{"compound": "bromine trifluoride (BrF3)", "space_group": "Cmc2_1, #36", "system": "+3% axial strain along [001] at fixed cross-section", "method": "r2SCAN+D3(BJ)", "hole mass (harmonic mean over directions) [m_e]": 1.968, "energy relative to the unstrained cell [meV/atom]": 0.452, "uniaxial stress, positive in tension [GPa]": 1.039}
{"compound": "Sc2AlGaO6", "space_group": "Cm, #8", "method": "rSCAN", "remark": "doubtful", "hole mass (harmonic mean over directions) [m_e]": 2.157}
{"compound": "Sb2STe2", "space_group": "R3m, #160", "method": "GLLB-SC", "hole mass (harmonic mean over directions) [m_e]": 0.135}
{"compound": "Cd2ZnSe3", "space_group": "I-4m2, #119", "method": "GLLB-SC", "hole mass (harmonic mean over directions) [m_e]": 0.236}